Simulation summary

detailed balance with unit sticking on rev-vdW-DF2 gives atomic I adsorbed on Si-terminated HfSi(210) (axes b < c < a) (remark: this method missed its lab check on binding energies) a log10 of the desorption rate constant in s⁻¹ (200 °C) of -16.9, a log10 of the desorption rate constant in s⁻¹ (300 °C) of -11.6 and a log10 of the desorption rate constant in s⁻¹ (400 °C) of -7.8.
HSE06 on r2SCAN+rVV10 geometries gives Pbca ZrO₂ with 3.12% Ca cation-site substitution, 1.56% compensating O-site vacancies and 1.56% uncompensated O-site vacancies (stress-free, one quasi-random Zr31CaO62 cell) (remark: not checked against measurements) a highest filled level relative to the polar Pca21 phase's (aligned at the anions) of -0.05 eV and a lowest empty level relative to the polar Pca21 phase's (aligned at the anions) of -0.01 eV.
r2SCAN predicts that an O atom (bonded to 1 Ga and 3 Zn; 3.82 Å from the defect) at interstitial H (charge -1; as a hydroxyl; nearest metals In at 2.5 Å, In at 2.5 Å, In at 2.8 Å, Zn at 2.8 Å and In at 3.0 Å) in amorphous InGaZnO₄ quenched at 270 K/ps (remark: not checked against measurements; a learned potential made the glass; metals trap two of the electrons, and in HSE06 such forms are almost never as stable as charge +1; without the cell's charged background, about 0.2 eV higher per unit of positive charge; with the core hole its sign may differ) has an initial-state O 1s binding-energy shift (relative to its element's mean in the defect-free film) of 0.23 eV and an initial-state O 1s binding-energy shift (relative to the same atom without the defect) of -0.01 eV.
CCSD(T)//ωB97X-D3(BJ) gives electron-impact cracking of AlCl₂(NSi₂H₆) gas to AlCl₂⁺ + NSi₂H₆ + 2e⁻ (remark: not checked against measurements) a thermochemical threshold energy at 0 K of 12.71 eV.
DD-r2SCAN predicts that a carbon-on-silicon substitution (CSi) in alpha-quartz SiO₂ (P3₂21) (net spin 1 μB at charge +1 and 0 μB at charge 0) (remark: one vibration describes it poorly; the carrier changes its orbital on the way; from an extrapolated curve; such barriers missed their lab check, and real ones can be far lower) has a classical capture barrier from the configuration-coordinate curves (hole capture at charge 0) of 0.00 eV.
r2SCAN+rVV10//rev-vdW-DF2 predicts that NH₃(a) → NH₂(a) + H(a) on the Ru(101̄5) surface with a preadsorbed oxygen density of 8.9 atoms/nm² (1.35 nm² cell) (remark: the same calculation in rev-vdW-DF2 missed its lab check on clean surfaces' barriers; the layer rearranges into a higher form than its reference, and a lower one may exist; the barrier may be too high, as the path starts above the reactants' lowest state; the search may have missed a lower arrangement of the layer) has an activation barrier from the adsorbed reactant of 2.00 eV and a reverse activation barrier from the separately adsorbed products of 1.15 eV.
ωB97M-V//ωB97X-D3(BJ) predicts that the gas-phase oxidative addition RhCp(CO) + CH3OH → RhH(CH3O)Cp(CO) (remark: this method missed its lab check on activation energies) has an activation enthalpy at 298 K (from separated reactants, singlet path) of 11.0 kJ/mol.
transition-state theory on HSE06-D3(BJ)//r2SCAN+rVV10 predicts that the reaction MoCl5 → MoCl4* + Cl* at a full inhibitor layer of ethanol (bound by EtOH + OH* → C2H5O* + H2O; 5.9 per nm²) on amorphous HfO2 with 6.7 OH per nm² (1.19 nm² cell, gas at 10 Pa) (remark: not checked against measurements; from a constrained structure, not a true saddle; its electronic state is in doubt; one patch of a glass that a learned potential made; with estimated vibrations) has a log10 of the rate constant of the reaction from the adsorbed state in s⁻¹ (400 °C) of 3.3.
PBE0-D3(BJ)//ωB97X-D3(BJ) gives the gas-phase dissociative ionization e⁻ + IrCp(cod) → IrCp + cod⁺ + 2 e⁻ (cod: 1,5-cyclooctadiene) (remark: not checked against measurements) a thermochemical threshold energy at 0 K of 13.66 eV.
r2SCAN+rVV10 + transition-state theory with a kT/h prefactor gives intact Zn–O bond near the amorphous HfO₂/amorphous InGaZnO₄ interface (0.4 Å into the amorphous HfO2 from interface 1, total charge 0, reaction: Zn-O + H2O → Zn-OH + H-O) (remark: one path at one site in one model; not checked against measurements) a log10 of the zero-point-corrected forward rate per second (at 125 °C) of -2.4, a log10 of the zero-point-corrected forward rate per second (at 400 °C) of 4.1, a log10 of the zero-point-corrected reverse rate per second (at 125 °C) of -4.4 and a log10 of the zero-point-corrected reverse rate per second (at 400 °C) of 2.9.
r2SCAN predicts that wurtzite AlN co-doped with Zn (16.7% of cation sites) and Ta (8.33% of cation sites) (stress-free, one quasi-random Al36Zn8Ta4N48 cell) (remark: the same calculation in HSE06 missed its lab check) has a theoretical band gap (counting any defect levels) of 1.86 eV.
a collision-limit estimate on ωB97M-V//PBE0-D3(BJ) gives the gas-phase reaction ZnMe(iBu) → ZnMe + iBu (remark: not checked against measurements) a log10 of an upper bound on the high-pressure rate constant in s⁻¹ (200 °C) of -13.4, a log10 of an upper bound on the high-pressure rate constant in s⁻¹ (300 °C) of -7.7 and a log10 of an upper bound on the high-pressure rate constant in s⁻¹ (400 °C) of -3.8.
RPBE on r2SCAN+rVV10 geometries predicts that single Pb adatom on a free-standing pristine GaSe monolayer (remark: the same calculation in r2SCAN+rVV10 missed its lab check; the top is a crossing of two electronic states) has an energy relative to the free atom (at the transition state for passing through) of 1.51 eV.
ωB97M-V without VV10//ωB97X-D3(BJ) predicts that gaseous CoOBr2 (name: dibromooxocobalt) has a dipole moment of 0.67 D.
rev-vdW-DF2 predicts that Zn grown pseudomorphically on W(100) (remark: the same calculation in r2SCAN+rVV10 missed its lab check on wetting) has an energy per atom to add monolayer 1 from the unstrained bulk metal (negative if it wets) of -1.31 eV, an energy per atom to add monolayer 2 from the unstrained bulk metal of 0.06 eV, an energy per atom to add monolayer 3 from the unstrained bulk metal of 0.10 eV, a change in surface energy from the first monolayer, against the bulk metal of -2.09 J/m², a binding energy per atom of the first monolayer against free atoms (positive if bound) of 2.42 eV and an energy per atom to bury the first monolayer under the substrate's top layer of 2.39 eV.
ωB97X-D3(BJ) gives gaseous AlMe(SiMe3) (name: methyl(trimethylsilyl)aluminium) a Hirshfeld charge on the Al atom of 0.25 e, a Hirshfeld charge on the methyl ligand of -0.19 e, a Hirshfeld charge on the trimethylsilyl ligand of -0.06 e, a Hirshfeld spin population on the Al atom of 0.75, a Hirshfeld spin population on the methyl ligand of 0.08 and a Hirshfeld spin population on the trimethylsilyl ligand of 0.17.
r2SCAN + SOC + Boltzmann transport with a constant mean free path gives YPtIn (P6̄2m) (r2SCAN structure) (remark: not checked against measurements) a transverse orbital magnetoresistance Δρ/ρ (averaged over three axes, with field times mean free path at 100 T nm) of 2.3 %, a transverse orbital magnetoresistance Δρ/ρ (averaged over three axes, with field times mean free path at 1000 T nm) of 48 %, a longitudinal orbital magnetoresistance Δρ/ρ (averaged over three axes, with field times mean free path at 100 T nm) of 1.1 % and a longitudinal orbital magnetoresistance Δρ/ρ (averaged over three axes, with field times mean free path at 1000 T nm) of 17 %.
ωB97M-V//ωB97X-D3(BJ) predicts that electron-impact ion-pair formation from gas-phase PH₂Cl giving PHCl⁺ and H⁻ (remark: not checked against measurements) has a thermochemical threshold energy at 0 K of 11.47 eV.
r2SCAN gives interstitial O at the Al₃Sc(111)/Ru(0001) coincidence interface (one solute atom per 0.87 nm², matched at 3:13 surface cells, rotated by 16.1°, Ru strained by 2.7% and 2.7%) (remark: not checked against measurements; an idealized interface, with no sites tried inside the Ru) a segregation energy from an interstitial site in bulk Al3Sc (negative if bound) (most stable site) of -0.55 eV.
rev-vdW-DF2//r2SCAN+rVV10 gives the reaction N2H4(g) + H* → N2H3* + H2(g) (exchange with a surface group; the molecule's H atom bonds to the surface group's H atom, and the rest of the molecule stays on the surface) at a surface Ga atom on otherwise adsorbate-free GaN(101̄0) surface (1.32 nm² cell) (remark: not checked against measurements) an adsorption energy before reaction (negative if bound) of -2.02 eV, a reaction energy (from the separated reactants to the separated products) of -1.13 eV, a reaction energy (from the separated reactants to the adsorbed products, before desorption) of -1.23 eV and a desorption energy of the gaseous product of 0.11 eV.
r2SCAN on HSE06 geometries gives an yttrium-on-silicon substitution (YSi) in β-Si₃N₄ (P6₃/m) (charge +1, spin 1, about Cs symmetry) a net spin on all the N atoms of 2.00 electrons, a net spin on all the Si atoms of 0.00 electrons and a net spin on all the Y atoms of 0.00 electrons.
PBE0-D3(BJ)//ωB97X-D3(BJ) gives F⁻ production by DEA to gas-phase TiF₂Cl with TiFCl as the neutral fragment (remark: not checked against measurements) a thermochemical threshold energy at 0 K of 2.90 eV.
B2GP-PLYP-D3(BJ)//ωB97X-D3(BJ) predicts that the dissociative (e,2e) ionization of gas-phase RuCl(CO)₄ to CO⁺ and neutral RuCl(CO)₃ (remark: not checked against measurements) has a thermochemical threshold energy at 0 K of 15.20 eV.
r2SCAN gives o-HfO₂ (Pca2₁, polar) with 1.56% of O sites vacant and uncompensated ((111) film at +2% biaxial strain, Hf32O63 cell, single domain, axis 1 the long one and 3 along the polarization as counted from fluorite) (remark: not checked against measurements) an elastic constant C44 of 89 GPa, an elastic constant C55 of 69 GPa and an elastic constant C66 of 117 GPa.